DFT results

UMnLi2Se4 (space group P2/m) was studied in DFT-HSE06, where its calculated VBM–CBM gap equals 1.7 eV. Within DFT-r2SCAN, AuW4Ta5 (space group P4/mmm) is found to have a maximum ρλ over the transport axes of 18.4 ×10⁻¹⁶ Ω m².